Formula & Symmetry & Case & Theory & Result \\
\hline
CaCu3Ti4O12 & Im-3 & at 300 K & r²SCAN & percent of heat-carrying phonon scattering due to four-phonon processes 10; percentage of κ_lat carried by phonon coherences 17 \\
CaNi3(CO3)4 & R32 & at 600 K & r2SCAN+U & percent of heat-carrying phonon scattering due to four-phonon processes 37; percentage of κ_lat carried by phonon coherences 41 \\
CsErP₂O₇ & P2₁/c & T/K = 300 & r²SCAN & percent of heat-carrying phonon scattering due to four-phonon processes 13; percentage of κ_lat carried by phonon coherences 27 \\
GaPO3S & P1 & at 600 K & r²SCAN & percent of heat-carrying phonon scattering due to four-phonon processes 17; percentage of κ_lat carried by phonon coherences 4 \\
sodalite-type Mg₄P₆N₁₂S & - & T/K = 300 & r²SCAN & percent of heat-carrying phonon scattering due to four-phonon processes 3 \\
KBePO₄ & Pna2₁ & T/K = 300 & r²SCAN & percent of heat-carrying phonon scattering due to four-phonon processes 16; percentage of κ_lat carried by phonon coherences 26 \\
Ca5Si2O8(SO4) & Pnma & at 300 K & r²SCAN & percent of heat-carrying phonon scattering due to four-phonon processes 24; percentage of κ_lat carried by phonon coherences 49 \\